DFT results

| Compound | Space group | Case | Functional | Remark | Result |
|---|---|---|---|---|---|
| OH-terminated amorphous HfO2 (6.7 OH nm⁻²) | - | reaction O-H* + Hf(NMe2)4 → O-Hf(NMe2)3* + HNMe2 (Hf(NMe2)4 = tetrakis(dimethylamido)hafnium) at a full inhibitor layer of butylphosphonic acid (bound by BuPO3H2 + OH* → PC4H10O3* + H2O; 3.3 per nm²), less one molecule per cell,, 1.19 nm² cell | r2SCAN+rVV10 | not checked against measurements; one patch of a glass that a learned potential made | TS energy relative to separated reactants -1.02 eV; ΔE‡ (from the adsorbed state) 0.00 eV; shift of the transition-state energy by the inhibitor, inhibited less uninhibited surface, each at its best site 1.03 eV |
| gas-phase dissociation FeCpMe(CO)⁺ → FeMe(CO)⁺ + Cp | - | - | ωB97M-V//ωB97X-D3(BJ) | not checked against measurements; a ground state's spin is unsure | energy of dissociation at 0 K 3.07 eV |
| aqueous cleavage of the Si-C bond of Si(OH)3-CH2Cl (a cluster model of a low-k film, as made or after a plasma) by F⁻ | - | 3 further explicit waters, etchant at 1 mol/L, associative path | ωB97M-V/SMD//B3LYP-D4 | this method missed its lab check | electronic energy of the entrance-channel complex relative to the separated-reactant asymptote -64.0 kJ/mol; electronic energy of the first transition state (Si-F bond formation) relative to the separated reactants -37.6 kJ/mol; electronic energy of the intermediate (IM, adduct) relative to the separated-reactant asymptote -48.0 kJ/mol; electronic energy of TS2 (Si-C bond cleavage and H transfer) relative to the separated reactants 57.0 kJ/mol; relative electronic energy of the product complex (separated reactants set to zero) -136.4 kJ/mol |
| S in place of Ni at the Σ = 7 (321) symmetric tilt grain boundary (tilt axis [-111]) in CsCl-type NiAl | - | one solute atom per 0.92 nm² | RPBE | not checked against measurements | minimum segregation energy over all sites, relative to a substitutional site in bulk NiAl (negative if bound) -1.36 eV |
| gallium-doped wurtzite Al0.83Sc0.17N (8.33% of cation sites) | - | stress-free, one quasi-random Al36Sc8Ga4N48 cell | HSE06 on r2SCAN+rVV10 geometries | this method missed its lab check | computed energy band gap (counting any defect levels) 5.10 eV |
| gas-phase dissociation SiF4(NHMe2) → SiF3(NHMe2) + F | - | - | PBE0-D3(BJ)//ωB97X-D3(BJ) | not checked against measurements | D_0 6.53 eV |
| amorphous phase of In-Ga-Zn-O with 1:3:6 cation stoichiometry | - | O atom (neighbours Zn at 2.01 Å (which has 4 O), Ga at 2.06 Å (5 O), Zn at 2.16 Å (5 O), In at 2.21 Å (6 O)), defect-free, quenched sample 4, 1 eV broadening, energy scale calibrated to ZnO's measured peak | r2SCAN with half a core hole | not checked against measurements; a learned potential made the glass | O K-edge absorption cross section at the 1st of 3 peaks 1.28 Mb; X-ray absorption cross-section σ at the 2nd of 3 O K-edge peaks 1.06 Mb; σ_abs at the 3rd of 3 O K-edge peaks 0.77 Mb |
| hydroxylated β-Ga2O3(010), with 5.8 terminal OH and 5.8 bridging OH per nm² | - | adsorbed product of the step OH* + EtSH → SEt* + H2O, coverage 0.73 per nm² | r2SCAN on r2SCAN+rVV10 geometries | the product may have lower forms | adsorbate-induced vacuum level shift relative to the adsorbate-free surface -0.02 eV |
| hydroxylated anatase TiO2(001) surface (4.7 terminal OH/nm²) | - | adsorbed product of the step O-H* + HfCl4 → O-HfCl3* + HCl, coverage 0.78 per nm² | r2SCAN on r2SCAN+rVV10 geometries | the real surface's full reconstruction is left out; the product may have lower forms | adsorbate-induced vacuum level shift relative to the adsorbate-free surface 0.57 eV |
| dissociation of adsorbed cyclo[CH2CH2CH2CH2CH2] into cyclo[CH2CH2CH2CH2CH]* and H* on Mo(321) | - | - | optB88-vdW//rev-vdW-DF2 | not checked against measurements | reaction energy with each species adsorbed separately -0.97 eV |
| ScNi2In | Fm-3m | - | r2SCAN+SOC + Boltzmann transport | the same calculation in r2SCAN missed its lab check | electron mean free path at 295 K, ρλ/ρph 6.20 nm; electronic mean free path at 295 K, weighted by contribution to the current 6.85 nm |
| alpha-Al2O3 (0001) after chlorination, with 5.1 singly coordinated Cl and 5.1 bridging OH per nm² | - | etch step *AlCl + *O + HF(g) + H2O(g) → *AlCl-F + *O-H + H2O(g) (HF splitting its H-F bond over AlCl and O, with H2O as the proton's relay), 1.37 nm² cell | rev-vdW-DF2//r2SCAN+rVV10 | not checked against measurements; a barrierless path may exist; a higher saddle may lie on the way; the saddle covers only a later part of the step | activation energy relative to the start of the reaction path 0.64 eV; barrier height relative to the separated reactants -0.97 eV; overall activation energy (maximum energy rise from any state to any later state, desorption included) 1.07 eV |
| CHOH(a) → CH(a) + OH(a) on the rhodium (211) surface | - | - | harmonic transition-state theory on optB88-vdW//rev-vdW-DF2 | the same calculation in rev-vdW-DF2 missed its lab check on barriers | log10(k1/s⁻¹), forward step, T = 200 °C 2.6; log10(k1/s⁻¹), forward step, T = 300 °C 4.4; log10(k1/s⁻¹), forward step, T = 400 °C 5.6; log10(k_rev/s⁻¹) at 300 °C, per site at unit coverages -2.3 |
| Ga1 N1 | - | Pt-on-Ga substitution, neutral, 3 unpaired electrons | PBEsol (partly with r2SCAN force constants) + T-matrix | not checked against measurements; leaves out scattering by the defect's spin or reorientation | phonon frequency at the scattering resonance 1.9 THz |
| amorphous phase of In-Ga-Zn-O with 2:1:1 cation stoichiometry | - | Zn atom (bonded to 4 O; 2.53 Å from the defect) at interstitial H (charge -1; as a hydroxyl; nearest metals In at 2.5 Å, Zn at 2.5 Å, In at 2.6 Å, In at 2.6 Å and Zn at 2.7 Å) | DFT (r2SCAN) | such values missed their lab check; a learned potential made the glass; metals trap two of the electrons, and in HSE06 such forms are almost never as stable as charge +1 | ⁶⁷Zn quadrupolar coupling constant C_Q 22.1 MHz; electric field gradient asymmetry parameter 0.62 |
| gaseous MgClBr | - | name: bromochloromagnesium | binary-encounter-Bethe (BEB) theory on Hartree-Fock orbitals with an ωB97M-V threshold | not checked against measurements | Maxwellian-averaged ionization rate coefficient at an electron temperature of 2 eV 2.8e-16 m³/s; Maxwellian-averaged ionization rate coefficient at an electron temperature of 3 eV 2.5e-15 m³/s; Maxwellian-averaged ionization rate coefficient at an electron temperature of 5 eV 1.6e-14 m³/s; Maxwellian-averaged ionization rate coefficient at an electron temperature of 10 eV 8e-14 m³/s |
| the gas-phase reaction BMe2(SMe) → BMe2 + SMe | - | - | a collision-limit estimate on ωB97M(2)//PBE0-D3(BJ) | not checked against measurements | log10 of the upper limit to the high-pressure-limit rate constant (s⁻¹) at 200 °C -30.4; log10 of the upper limit to the high-pressure-limit rate constant (s⁻¹) at 300 °C -21.8; log10 of the upper limit to the high-pressure-limit rate constant (s⁻¹) at 400 °C -15.7 |
| bare (0001) face of beta-Si3N4 | - | C atom (bonded to H, 2 C and Ru; one of 8 alike) of intact adsorbed RuCp2, coverage 0.67 per nm² | HSE06 ΔSCF on r2SCAN+rVV10 geometries | not checked against measurements; the surface is metastable, as it has a lower form; partly dissociated, with a bond stretched by over 18% | core-level C 1s binding-energy shift (relative to C bonded to H, 2 C and Ru in gaseous RuCp2) 1.35 eV |
| otherwise Br-terminated Si(001)-(2×1) | - | reaction GeH4(g) → GeH3* + H* (dissociative adsorption) at the two atoms of one dimer (bare Si and bare Si), 2.36 nm² cell | HSE06-D3(BJ)//r2SCAN+rVV10 with a ωB97M-V cluster correction | not checked against measurements | E_ads before reaction (negative = bound) -0.68 eV; energy of reaction, from isolated reactants to product -2.56 eV |
| amorphous phase of In-Ga-Zn-O with 2:1:2 cation stoichiometry | - | In atom (bonded to 6 O; 3.84 Å from the defect) at an O vacancy (charge 0; the missing O was bonded to 3 In; nearest metals In at 1.8 Å, In at 1.9 Å, In at 2.5 Å, In at 3.2 Å and Zn at 3.5 Å) | DFT (r2SCAN) | not checked against measurements; a learned potential made the glass; with the core hole its sign may differ | initial-state In 1s core-level binding energy shift relative to the In average in the defect-free film -0.03 eV; initial-state contribution to the In 1s binding energy shift, referenced to the same atom with no defect present 0.15 eV |
| silanol-terminated SiO2 (α-cristobalite, (101) face) with 4.9 single ≡Si–OH sites per nm² | - | surface O atom (bonded to H and Si, and to Zr of the adsorbate; 0.3 Å below the adsorbate-free surface's top heavy atom) beside intact adsorbed ZrCl4, coverage 0.61 per nm² | HSE06 ΔSCF on r2SCAN+rVV10 geometries | its lab check passed, but had no case like this | O 1s BE (vs. E_vac of the adsorbate-free surface, one-point calibration to experiment) 538.91 eV; ΔBE(O 1s) vs. the substrate peak 0.95 eV |
| t-Hf0.5Zr0.5O2:Gd (P42/nmc) with 18.8% Gd on the cation sublattice and 4.69% charge-compensating V_O on the O sublattice | - | stress-free, one quasi-random Hf13Zr13Gd6O61 cell | DFT-PBEsol | not checked against measurements; the tetragonal cell is distorted, and is tetragonal only on average; nearer to cubic than to tetragonal | shortest lattice parameter of the pseudocubic cell 5.132 Å; intermediate pseudocubic lattice parameter 5.141 Å; maximum pseudocubic lattice parameter 5.141 Å |
| the reaction Ir(C2H4)2* → Ir(C2H4)* + C2H4* on Al/Ir-terminated IrAl(110) | - | - | optB88-vdW//rev-vdW-DF2 | the same calculation in rev-vdW-DF2 missed its lab check | activation barrier relative to the adsorbed reactant 0.75 eV |
| gas-phase silylation reaction TiBr4 + SiH4 → Ti(SiH3)Br3 + HBr | - | - | transition-state theory with Eckart tunneling on PBE0-D3(BJ)//ωB97X-D3(BJ) | not checked against measurements | log10 rate constant (cm3 molecule-1 s-1, 100 °C, high-P limit) -36.6; log10 rate constant (cm3 molecule-1 s-1, 200 °C, high-P limit) -31.4; log10 rate constant (cm3 molecule-1 s-1, 300 °C, high-P limit) -27.9; log10 rate constant (cm3 molecule-1 s-1, 400 °C, high-P limit) -25.5 |
| bixbyite In2O3 | Ia-3 | Cu on In's site, on the In site with 6 O neighbours at a mean 2.18 Å, net spin 2 μB at charge 0 and 1 μB at charge -1, in a metastable form at charge -1 | HISS | such values missed their lab check | Franck–Condon relaxation energy in charge state 0 after a vertical transition from charge state -1 1.04 eV; electron–phonon coupling strength (Huang–Rhys factor) in charge state 0, from the geometry of charge state -1 25; effective phonon energy at charge 0, 0/-1 configuration coordinate 37 meV; Franck–Condon relaxation energy in charge state -1 after a vertical transition from charge state 0 1.10 eV; electron–phonon coupling strength (Huang–Rhys factor) in charge state -1, from the geometry of charge state 0 31; effective phonon energy at charge -1, 0/-1 configuration coordinate 32 meV |
| CoSi2 | Fm-3m | dissolved Cu, rich limits set by the pure elements or spontaneous vacancies, ignoring other compounds | PBEsol on r2SCAN geometries | not checked against measurements; a lower, disordered structure isn't counted; this route is in doubt | activation energy for interstitial diffusion at equilibrium under Co-rich conditions, referenced to the most stable site 2.95 eV; activation energy for interstitial diffusion at equilibrium under Si-rich conditions, referenced to the most stable site 3.86 eV |
| gaseous TiI | - | - | PBE0-D3(BJ) | - | Ti-I bond distance, center to ligand 2.622 Å; IAO net atomic charge on the central titanium atom 0.52 e; atoms-in-molecules (AIM) charge of the central Ti atom 0.67 e |
| 3C-SiC | F-43m | Au interstitial | hybrid DFT (HSE06) | - | nearest-neighbor Au-C distance (charge state +1) 2.05 Å |
| two-atom system of uncharged N and Y in free space | - | lowest electronic state found, relative to the separate atoms | scalar-relativistic LDA | not checked against measurements | two-body interaction energy at 0.15 Å separation 9077.0 eV; two-body interaction energy at 0.2 Å separation 5294.6 eV; two-body interaction energy at 0.25 Å separation 3417.7 eV; two-body interaction energy at 0.3 Å separation 2267.7 eV; two-body interaction energy at 0.35 Å separation 1548.0 eV; two-body interaction energy at 0.4 Å separation 1088.6 eV |
| gaseous MgCl(SMe) | - | name: chloro(methanethiolato)magnesium | CCSD(T)//ωB97X-D3(BJ) | not checked against measurements | VIE 9.11 eV; adiabatic ionization potential 8.85 eV; vertical electron affinity (VEA) 0.30 eV; electron affinity E(optimized neutral) − E(optimized anion) 0.99 eV; vertical detachment energy (VDE) of the anion 1.68 eV |
| bare Cu(111) vs. a-Ta2O5 (4.7 OH/nm²) | - | initial uptake of tetrakis(tert-butoxo)hafnium with no inhibitor, precursor at 10 Pa | transition-state theory on optB88-vdW//r2SCAN+rVV10 (no better than guessing on published processes) | r2SCAN+rVV10 missed its lab check on sticking probabilities; first steps on ideal surfaces, not a film's selectivity; one patch of a glass that a learned potential made; the limits are for a further step that takes 1 s or no time; the slab has a lower form; this approach missed its lab check on selectivity; uptake on Ta2O5 may be too high | lower bound on the orders of magnitude by which uptake is faster on Cu(111) than on Ta2O5 at 250 °C -4.0; lower bound on the orders of magnitude by which uptake is faster on Cu(111) than on Ta2O5 at 350 °C -6.5; orders of magnitude by which uptake on Cu(111) is faster than on Ta2O5 at 250 °C, upper limit -1.0; orders of magnitude by which uptake on Cu(111) is faster than on Ta2O5 at 350 °C, upper limit -2.1 |
| gas-phase protolysis MoO2Br2 + CH3CH(CH3)OH → MoO2(CH3CH(CH3)O)Br + HBr | - | - | PW6B95-D3(BJ)//ωB97X-D3(BJ) | the same calculation in ωB97M-V missed its lab check on transition metals' reaction enthalpies | ΔH_rxn at 298 K 2.4 kJ/mol |